Simulation summary

Formula  Symmetry  System  Functional  Result
Hg3S2Se  Immm  on the lattice of Cd3S2Se  LDA  density of states within about 0.2 eV of the Fermi level 0.410 states/eV per atom
YZr₂N₃  I4/mmm  -  GGA-PBEsol  density of states within about 0.2 eV of the Fermi level 0.266 states/eV per atom
3R-niobium diselenide  -  -1.5% strain applied along the [112̄0] axis  optB88-vdW  density of states within about 0.2 eV of the Fermi level 0.967 states/eV per atom; mean Fermi velocity 2.225 10⁵ m/s; energy relative to the unstrained cell 1.981 meV/atom; uniaxial stress, positive in tension -1.896 GPa
TiRhGe  P6₃/mmc  -  PBEsol+SOC  density of states within about 0.2 eV of the Fermi level 0.632 states/eV per atom
Be4ZrTi  Immm  -0.5% biaxial strain in the (001) plane  HSE  density of states within about 0.2 eV of the Fermi level 0.366 states/eV per atom; energy relative to the unstrained cell 0.572 meV/atom; mean in-plane stress, positive in tension -1.530 GPa
BaCaZn₂Sn₂  P3̄m1  -  HSE  density of states within about 0.2 eV of the Fermi level 0.104 states/eV per atom; shear modulus (Hill average) 31.35 GPa; Young's modulus (Hill average) 74.39 GPa; elastic constant C11 108.8 GPa; elastic constant C12 24.18 GPa; elastic constant C13 21.55 GPa
Y₃SbSe₂  Immm  -  GGA-PBEsol  density of states within about 0.2 eV of the Fermi level 0.425 states/eV per atom; shear modulus (Hill average) 41.00 GPa; Young's modulus (Hill average) 104.6 GPa; Poisson's ratio (Hill average) 0.276; longitudinal speed of sound in a polycrystal 4.674 km/s; transverse speed of sound in a polycrystal 2.600 km/s
Co₃Ag₂Sn  C2/m  -  PBEsol+SOC  density of states within about 0.2 eV of the Fermi level 0.886 states/eV per atom; largest spin moment on one atom 1.773 μB; largest orbital moment on one atom, in size 0.103 μB
Ta4RuCo  I422  -  SG4  density of states within about 0.2 eV of the Fermi level 0.924 states/eV per atom
Nb₃MoCN₂  Immm  -  vdW-DF2  density of states within about 0.2 eV of the Fermi level 0.443 states/eV per atom
Sr₂ZnAl  R3m  -  HISS+SOC  density of states within about 0.2 eV of the Fermi level 0.780 states/eV per atom; mean Fermi velocity 4.058 10⁵ m/s
Cu₂Si  P4/nmm  -  GGA-PBEsol  density of states within about 0.2 eV of the Fermi level 0.319 states/eV per atom; Drude plasma energy (mean over directions) 8.540 eV; Drude plasma energy (in the basal plane) 9.070 eV; Drude plasma energy (along c) 7.367 eV; resistivity times mean free path, ρλ (mean over directions) 6.919 10⁻¹⁶ Ω m²; resistivity times mean free path, ρλ (in the basal plane) 6.219 10⁻¹⁶ Ω m²
Cu₃SbSe₄  P4̄3m  lattice parameters set to Cu₃AsSe₄ values  v2-sregTM  density of states within about 0.2 eV of the Fermi level 0.268 states/eV per atom
Eu2O2Se  P-3m1  -3% uniaxial strain along [11-20]  PBEsol+SOC  density of states within about 0.2 eV of the Fermi level 1.786 states/eV per atom; largest spin moment on one atom 6.060 μB; largest orbital moment on one atom, in size 0.951 μB
Y3Zn2Si  P4/mmm  -  GGA-PBEsol  density of states within about 0.2 eV of the Fermi level 0.673 states/eV per atom; shear modulus (Hill average) 30.18 GPa; Young's modulus (Hill average) 79.46 GPa; elastic constant C11 93.04 GPa; elastic constant C12 59.99 GPa; elastic constant C13 59.71 GPa
SrAuPtSi2  I-4m2  on the lattice of SrAuCuSi2  TM  density of states within about 0.2 eV of the Fermi level 0.479 states/eV per atom
Li₂Cu  I4/mmm  -  r²SCAN  density of states within about 0.2 eV of the Fermi level 0.354 states/eV per atom; mean Fermi velocity 7.503 10⁵ m/s; Drude plasma energy (mean over directions) 7.424 eV; Drude plasma energy (in the basal plane) 7.901 eV; Drude plasma energy (along c) 6.363 eV; resistivity times mean free path, ρλ (mean over directions) 8.465 10⁻¹⁶ Ω m²
Ca₃Zn  Pm3̄m  -  HISS  density of states within about 0.2 eV of the Fermi level 0.733 states/eV per atom
Zr₃ScAg₄  I4mm  -  r²SCAN  density of states within about 0.2 eV of the Fermi level 0.603 states/eV per atom
LaYCuZn  F4̄3m  -  MS2  density of states within about 0.2 eV of the Fermi level 0.915 states/eV per atom; mean Fermi velocity 3.373 10⁵ m/s
YPb₂  Cmcm  (100) plane strained biaxially by +1.5%, remaining dimensions unchanged  HSE  density of states within about 0.2 eV of the Fermi level 0.468 states/eV per atom
SnCdS2  P3m1  on the lattice of SnHgS2  r²SCAN  density of states within about 0.2 eV of the Fermi level 0.249 states/eV per atom
hcp iron  -  (112̄0) in-plane biaxial strain of +1.5%  r2SCAN+rVV10  density of states within about 0.2 eV of the Fermi level 1.209 states/eV per atom; mean Fermi velocity 3.717 10⁵ m/s; energy relative to the unstrained cell 9.229 meV/atom; mean in-plane stress, positive in tension 9.726 GPa
CuSnBi  P6₃mc  -  WC  density of states within about 0.2 eV of the Fermi level 0.407 states/eV per atom
Hf₄Al₂CF  P3̄m1  lattice parameters set to Hf₄Al₂CN values  LDA  density of states within about 0.2 eV of the Fermi level 0.388 states/eV per atom
ZrVS3Se  P3m1  on the lattice of ZrSnS3Se  HSE  density of states within about 0.2 eV of the Fermi level 0.291 states/eV per atom; spin polarisation near the Fermi level 98.84 %; largest spin moment on one atom 1.772 μB
MgYScAl  F4̄3m  -  HSE  density of states within about 0.2 eV of the Fermi level 0.424 states/eV per atom; mean Fermi velocity 4.871 10⁵ m/s; shear modulus (Hill average) 43.83 GPa; Young's modulus (Hill average) 106.5 GPa; elastic constant C11 89.59 GPa; elastic constant C12 48.33 GPa
WNiGa  P-62m  -  LDA  density of states within about 0.2 eV of the Fermi level 1.076 states/eV per atom
distrontium cuprate (Sr₂CuO₃)  Immm  (010) in-plane biaxial strain of -2%  optB88-vdW  density of states within about 0.2 eV of the Fermi level 0.114 states/eV per atom
VZrPtS6  P3m1  on the lattice of HfZrPtS6  rVV10  density of states within about 0.2 eV of the Fermi level 0.408 states/eV per atom; spin polarisation near the Fermi level 79.87 %; largest spin moment on one atom 1.273 μB
AuPt2Zn  I-4m2  -  vdW-DF3-opt1  density of states within about 0.2 eV of the Fermi level 0.556 states/eV per atom; mean Fermi velocity 4.497 10⁵ m/s
Si5CGe4  I-4m2  at 12 GPa  LDA  density of states within about 0.2 eV of the Fermi level 0.076 states/eV per atom